C12H12Cu3N8 (space group P-1, #2) by r2SCAN+rVV10 → E above hull 207 meV atom⁻¹, cohesive energy 4.87 eV/atom, D_calc 2.25 g/cc
ScNi6As4 (space group P-6m2, #187) by DFT-r2SCAN → optical dielectric constant (real part, 633 nm) 2.4, ε″(633 nm) 15
CsZnSnCl5 (space group C2/c, #15) by r2SCAN+rVV10 → average partial charge on cesium by Bader partitioning 0.88 e, average partial charge on zinc by Bader partitioning 1.18 e, average partial charge on tin by Bader partitioning 1.37 e, average partial charge on chlorine by Bader partitioning -0.69 e
C12H20N2NiO12 (space group P-1) by r2SCAN+U+rVV10 → E above hull 104 meV atom⁻¹, D_calc 1.88 g/cc